Computed values

* Ru(0001) with its terrace covered by 1.0 O per nm², etch step *RuO3 + *O → RuO4(g) (the Ru is an adatom, and takes O from the terrace), surface area of 1.01 nm² per cell: rev-vdW-DF2//r²SCAN+rVV10 (remark: not checked against measurements) overall reaction energy to the desorbed products 5.43 eV, ΔEr for forming the adsorbed products, before they desorb 0.88 eV, desorption energy of the volatile product 4.55 eV
* N in place of one Mo atom 4.6 Å below the Si-terminated hexagonal MoSi2(10-11) surface, N relaxes off the site: r²SCAN+rVV10 on rescaled rev-vdW-DF2 geometries (remark: the same calculation in rev-vdW-DF2 missed its lab check on pure metals) energy change on replacing one molybdenum atom with nitrogen drawn from gaseous NH3 less 3/2 H2, the removed atom going to solid molybdenum 4.71 eV
* the gas-phase reaction [Mo(OH)5]2 → 2 Mo(OH)5: a collision-limit estimate on r²SCAN-D4//PBE0-D3(BJ) (remark: not checked against measurements; a ground state's spin is unsure; at the collision or kT/h limit) upper-limit estimate of log10(k∞ / s⁻¹) at T = 300 °C 13.1
* diamond cubic Si [Fd-3m], B_{Si}–Zn_{Si}, total spin moment of 0 μB in the -1 charge state and 1 μB in the -2 charge state: DD-r²SCAN (remark: the pair isn't bound at some charges) generalized coordinate change ΔQ, charge states -1/-2 3.50 amu^½ Å, max. atomic displacement, -1/-2 0.40 Å
* slab model of the monoclinic HfO2 (001) surface (P21/c, free-standing, 2 cation layers), pristine surface: HSE06 on r²SCAN+rVV10 geometries (remark: not checked against measurements; it may have no barrier to the lower form; only metastable) E_surf (mean of both faces) 1.9 J/m^2, relative energy ΔE referenced to monoclinic P21/c bulk 1527.4 meV per cation, vacuum-level difference ΔE_vac between the two sides (absolute value) 0.00 eV
* a-InGaZnO4 at a low density of 4.75 g/cm³, O atom (bonded to 1 In and 2 Zn; 4.00 Å from the defect) at an O vacancy (charge 0; the missing O was bonded to 3 In; nearest metals In at 1.9 Å, In at 2.0 Å, In at 3.0 Å, Zn at 3.3 Å and In at 3.6 Å): HSE06 on r²SCAN geometries (remark: such values missed their lab check; a learned potential made the glass; the sign means little, as η is near 1) C_Q(¹⁷O) -4.09 MHz
* F(ads) on Rh(111) predosed with O to 11.9 atoms per nm², in-plane cell area 1.01 nm²: optB88-vdW//rev-vdW-DF2 (remark: the same calculation in rev-vdW-DF2 missed its lab check on clean surfaces) E_ads (negative if bound) -3.23 eV, ΔΔE_ads vs. clean surface (positive = weaker binding) 0.51 eV
* Sc4BCl6 [Pbam], r2SCAN cell and atomic positions, with b > a > c: HSE ρ₀λ product along a (constant mean free path approximation) 416 ×10⁻¹⁶ Ω m², resistivity–mean free path product for transport along b, constant-λ approximation 388 ×10⁻¹⁶ Ω m², ρ₀λ product along c (constant mean free path approximation) 23.1 ×10⁻¹⁶ Ω m², ρλ product (constant mean free path, from the direction-averaged conductivity) 62.1 ×10⁻¹⁶ Ω m²
* P in place of one Co atom 1.9 Å below the Co/Si-terminated CoSi2(110) surface: BEEF-vdW on rescaled rev-vdW-DF2 geometries (remark: the same calculation in rev-vdW-DF2 missed its lab check on pure metals) substitution energy of P for Co (P referenced to gas-phase PH3 minus 3/2 H2, Co to ferromagnetic bulk Co) 1.31 eV, energy of segregation from the corresponding site 3.8 Å deep to this site (negative if favorable) -0.16 eV
* gas-phase dissociative electron attachment e⁻ + ZnMeCl → ZnMe + Cl⁻: CCSD(T)//ωB97X-D3(BJ) (remark: not checked against measurements) reaction threshold energy from thermochemistry at 0 K 1.23 eV
* amorphous In-Ga-Zn oxide (In:Ga:Zn = 3:1:2), Zn atom (bonded to 4 O; 1.86 Å from the defect) at an O vacancy (charge +2; the missing O was bonded to 2 In and 2 Zn; nearest metals Zn at 1.9 Å, In at 2.2 Å, In at 2.3 Å, Zn at 2.5 Å and In at 3.6 Å): HSE06 on r²SCAN geometries (remark: such values missed their lab check; a learned potential made the glass) ⁶⁷Zn NMR quadrupolar coupling parameter C_Q 33.5 MHz
* elementary step CH3CHCH2* → CH3CCH2* + H* on the Al-terminated (110) surface of γ-TiAl: harmonic transition-state theory on optB88-vdW//rev-vdW-DF2 (remark: the same calculation in rev-vdW-DF2 missed its lab check on barriers) base-10 logarithm of the forward reaction rate constant in s⁻¹ at 200 °C 6.3, base-10 logarithm of the forward reaction rate constant in s⁻¹ at 300 °C 7.1, base-10 logarithm of the forward reaction rate constant in s⁻¹ at 400 °C 7.6, log10 kb (s⁻¹ per site, unit coverages) at 300 °C 4.7, common logarithm of the reaction probability per molecule striking the surface from the gas at 300 °C -5.2
* reaction SiF(NH2)3(g) + e⁻ → SiF(NH2)2⁺(g) + NH2⁻(g) + e⁻: PBE0-D3(BJ)//ωB97X-D3(BJ) (remark: not checked against measurements) reaction threshold energy from thermochemistry at 0 K 10.57 eV
* amorphous In-Ga-Zn-O (In:Ga:Zn = 1:1:4), O atom (bonded to 4 Zn; 3.17 Å from the defect) at an O vacancy holding two H (charge +2; as one H on metal and a hydroxyl; the missing O was bonded to 2 Ga and 1 Zn; nearest metals Ga at 1.8 Å, Zn at 1.9 Å, Ga at 2.0 Å, Ga at 3.2 Å and Ga at 3.4 Å): r²SCAN (remark: not checked against measurements; a learned potential made the glass; without the cell's charged background, about 0.2 eV higher per unit of positive charge; with the core hole its sign may differ) initial-state O 1s core-level binding energy shift relative to the O average in the defect-free film 0.21 eV, initial-state ΔBE(O 1s) vs. the same atom without the defect 0.20 eV
* MgO [Fm-3m], C on O's site, neutral, 2 unpaired electrons, 1e20 defects/cm³: PBEsol (partly with r²SCAN force constants) + T-matrix and Boltzmann transport (remark: the same calculation in r2SCAN missed its lab check; leaves out scattering by the defect's spin or reorientation; the change in the bonds probably reaches beyond the atoms calculated) loss of lattice thermal conductivity (LTC) at 300 K 18 %, defect-induced thermal resistivity at 300 K 4.2 m K/kW
* bare W(110), (cyclopentadienyl)tris(dimethylamido)hafnium adsorbed on a full inhibitor layer of bis(dimethylamino)dimethylsilane (bound by SiMe2(NMe2)2 → SiC4H12N* + C2H6N*; 1.3 per nm²), 1.48 nm² cell: transition-state theory on r²SCAN+rVV10 (remark: not checked against measurements; with estimated vibrations) Arrhenius Ea for molecular desorption at 250 °C 0.64 eV, log10(A_des / s⁻¹) for molecular desorption at 250 °C 19.1, log10 of the rate coefficient for molecular desorption in s⁻¹ at 150 °C 11.4, log10 of the rate coefficient for molecular desorption in s⁻¹ at 250 °C 12.9